{"formula": "Co(C2H4)Cl* dissociation into CoCl* and C2H4* on the Al/Co-terminated CoAl(110) surface", "xc": "rev-vdW-DF2", "transition-state Co–C bond length for the bond being broken [Å]": 3.11, "magnitude of the TS imaginary frequency with the slab atoms held fixed [cm^-1]": 81, "net QTAIM charge on the adsorbate in the transition state [e]": -1.09, "zero-point energy correction to the forward activation energy [eV]": 0.00}